{"compound": "Tl2HgS4", "space_group": "I-42d", "method": "r2SCAN+rVV10", "E_form [eV/atom]": -0.2}
{"compound": "chalcopyrite ZnGeSb2", "space_group": "I-42d", "method": "DFT-HSE06", "E_form [eV/atom]": -0.1}